DFT results

Compound & Symmetry & Theory & Average volume per atom [Å3/atom] \\
\hline
rhombohedral Bi2AgNaO6 & R3 & PBEsol & 14.4 \\